First-principles data

Ba3Sc2HfO9 in P-3m1, neutral barium vacancy defect (site 1 of 2), 30 atoms per supercell, pure elements as reference; GAM; formation energy 8.2 eV
PtPd8As2 in P-1, neutral arsenic-on-palladium antisite (next to 3 As, 8 Pd and 1 Pt), 33 atoms per supercell, pure elements as reference; r2SCAN+D3(BJ)-ATM (remark: doubtful: it includes the strain energy of another functional's geometry); formation energy 0.2 eV
Ti4CoPt3Si4 in Pm, neutral titanium vacancy defect (next to 1 Co, 5 Pt, 5 Si and 4 Ti), 24 atoms per supercell, pure elements as reference; r2SCAN+SOC (remark: doubtful: it includes the strain energy of another functional's geometry); formation energy 3.3 eV
Sr2MgPd3Ge4 in P-4m2, neutral magnesium-on-palladium antisite (5-fold site), 30 atoms per supercell, pure elements as reference; GGA-PBEsol; formation energy 1.2 eV